Computed values

RbReO4 (rubidium perrhenate) (#88), (101) face, top layer Rb, then O by r²SCAN -> outer atoms move out from slab middle (Rb) -0.19 Å
Sc5Si3(10-11) slab (#193), top layer a half layer of Sc, then Si by r²SCAN -> outer atoms move out from slab middle (Sc) -0.27 Å
Zr8C2N(001) slab (#12), top layer Zr4C, then N by r²SCAN -> outer atoms move out from slab middle (C) -0.05 Å
Sr6Zn2N(010) slab (#14), top layer Sr, then Sr and Zn by r²SCAN -> outer atoms move out from slab middle (Sr) -0.43 Å
pyrite-type platinum diantimonide(100) slab, top layer Sb, then Pt by r²SCAN -> outer atoms move out from slab middle (Sb) -0.13 Å
Ba4HfAs4(100) slab (#137), top layer Ba (out of BaAs), then As (out of BaAs) and Ba2HfAs2 by r2SCAN+rVV10 -> outer atoms move out from slab middle (Ba) -0.12 Å
Mn3Ru3ZnP4 (P-6m2), (11-20) surface, ending in P over Ru by r²SCAN -> outer atoms move out from slab middle (P) -0.02 Å
Sr3Pt2O6 (C2/c), (111) surface, ending in Sr over Sr and 2 O by r²SCAN -> outer atoms move out from slab middle (Sr) -0.27 Å